DFT results

Compound	Space group	Method	Remark	Enthalpy of mixing ΔH_mix from the P6222 end members SiO2 and GeO2 [meV/atom]
Si2GeO6	C222	PBEsol	doubtful: the cell and its end members may not have kept one structure	3.100